{"formula": "Cd3ZnSe3Te", "sg": "Pm", "xc": "DFT-LDA", "electron band mass [m0]": 0.04}
{"formula": "Cs2Pt", "sg": "Fm-3m", "xc": "PET-MAD-S 1.6+D3(BJ) (machine-learned potential)", "average lattice thermal conductivity at 300 K [W/(m K)]": 0.981, "mean phonon thermal conductivity κ_ph at 300 K, excluding phonon-isotope scattering [W/(m K)]": 0.982}
{"formula": "NbVB8", "sg": "C2/m", "case": "at 12 GPa", "xc": "DFT (PBEsol)", "density of electronic states g(E) within roughly 0.2 eV on either side of the Fermi level [states/eV per atom]": 0.286}
{"formula": "Rb2SrIn", "sg": "P4/mmm", "case": "fixed Ba2SrIn cell", "xc": "mBEEF", "theoretical band gap [eV]": 0.00}
{"formula": "3R-molybdenum disulphide", "case": "[1-100]–[0001] shear strain: +2.4%", "xc": "r2SCAN+D3(BJ)", "lowest q = 0 optical phonon frequency ν_opt (minus sign if imaginary) [cm^-1]": 288.3}
{"formula": "Au2Al2Se3Te", "sg": "C2", "xc": "r2SCANh+SOC", "theoretical band gap [eV]": 1.92}
{"formula": "Ca4AlGa3O10", "sg": "Fmm2", "xc": "r2SCAN meta-GGA", "remark": "doubtful", "m_h* (harmonic average over directions) [m0]": 1.440}
{"formula": "SrBe2PAs", "sg": "I4mm", "xc": "PBEsol+D3(BJ)", "atomic volume [Å³ per atom]": 16.5}